formula & system & functional & remark & isotropic Zn-67 hyperfine coupling constant of the atom with the largest spin density, charge state +1 [MHz] \\
\hline
V_O defect in the vicinity of the interface between a-Al2O3 and the (11-20) surface of ZnO & depth 3.8 Å in ZnO from interface 1, 4 Zn nearest neighbours & HSE06 & one site in one model; this method missed its lab check & 83.4 \\